Simulation summary

Task: estimate the DFT-PBEsol result for bcc Mo symmetric tilt Σ9 (221)/[1-10] GB with Ag solute (area per solute atom of 0.89 nm²) (remark: the same calculation in r2SCAN missed its lab check).
Answer: segregation energy at the preferred site with respect to the substitutional position in bulk Mo (negative = exothermic) -1.06 eV